Ag (silver) (Fm-3m), substitutional Ar (Ag site) at the 1/2⟨110⟩ dislocation of edge character, Burgers vector 1/2⟨110⟩, line along ⟨112⟩, glide plane (111), one defect per 9.9 Å of line
functional: PBEsol
nearest-neighbor distance of Ar in the bulk: 2.95 Å
net charge on the argon atom from Löwdin population analysis, in the bulk: 0.13 e

Nb (niobium) (Im-3m), substitutional Ar (Nb site) at the 1/2⟨111⟩ dislocation of screw character, Burgers vector 1/2⟨111⟩, line along ⟨111⟩, one defect per 8.5 Å of line
functional: PBEsol
distance between Ar and its closest neighboring atom at the core: 2.64 Å
Löwdin charge on Ar at the dislocation core: 0.42 e
lowest-energy site to core center distance: 1.0 Å
excess Voronoi volume of its most stable site in the clean dislocation core: 2.8 %